| crystal | method | formation energy [eV/atom] |
|---|---|---|
| ferroelectric Sn$_2$P$_2$S$_6$ | MS2 | -0.39 |